When a surface Cu atom (bonded to 9 Cu, and to C of the adsorbate; 0.1 Å above the adsorbate-free surface's top heavy atom; one of 3 alike) beside the adsorbed product of the step Pt(MeCp)Me3 → Pt(MeCp)Me2* + Me* on pristine copper (111) substrate (coverage 1.14 per nm²) is calculated with r²SCAN+rVV10 (remark: the product may have lower forms), the shortest bond length Cu-Cu is 2.48 Å, the longest bond length Cu-Cu is 2.56 Å and the bond length Cu-C (to the adsorbate) is 2.25 Å.